First-principles data

With r²SCAN, we obtain for VPd9Zn2 in P4/mmm a states at the Fermi level of 0.84 per eV per atom. Calculations on Ba6Cu2Al in Immm with r²SCAN yield an electrons outside the atoms per formula unit of 0.30. With r²SCAN, we obtain for TaNiAs in Pnma an elastic constant (C11) of 305 GPa, an elastic constant (C12) of 177 GPa, an elastic constant (C13) of 130 GPa, an elastic constant (C22) of 321 GPa, an elastic constant (C23) of 182 GPa and an elastic constant (C33) of 284 GPa. Calculations on TlCu2MnS4 in I-42m with r²SCAN yield a sizes of spin moments (with spin-orbit coupling, Mn) of 3.92 μB and a net spin moment (with spin-orbit coupling) of 4.00 μB per formula unit. With r2SCAN+U+rVV10, we obtain for Cr(BF4)2 in C2/m a quadrupole coupling size (B) of 0.760 MHz and a highest NQR line (B) of 0.418 MHz. Calculations on BaZn2AlSi in I4mm with r²SCAN (remark: metallic, and in good metals electrons carry most of the heat) yield a bulk over shear modulus of 1.42, a longitudinal sound speed of 4.78 km/s, a transverse sound speed of 2.88 km/s, a mean sound speed of 3.18 km/s, a Debye temperature of 341 K and a minimum lattice thermal conductivity of 0.76 W/(m K). Calculations on PtCu2Au6 in C2/m with r²SCAN yield a plasma frequency of 6.93 eV, a rms Fermi velocity of 9.75 ×10⁵ m/s, a resistivity times mean free path of 10.3 ×10⁻¹⁶ Ω m², a lowest plasma frequency of 6.57 eV, a highest plasma frequency of 7.26 eV and a resistivity times mean free path along best axis of 9.56 ×10⁻¹⁶ Ω m². Calculations on SrAuZn3 in I4mm with r²SCAN yield an electrons per atom (filled shells, Au 5d) of 9.8, a band centre from the Fermi level (filled shells, Au 5d) of -4.89 eV, an electrons per atom (filled shells, Zn 3d) of 10 and a band centre from the Fermi level (filled shells, Zn 3d) of -7.48 eV.